First-principles data

## diamond-cubic Ge (Fd-3m), Si on Ge's site next to Sn on Ge's site, at the measured lattice, charge 0, C3v symmetry
RPBE results
Si–Ge separation averaged over 3 neighbours of the defect's silicon atom (64-site supercell, single-k-point sampling): 2.386 angstrom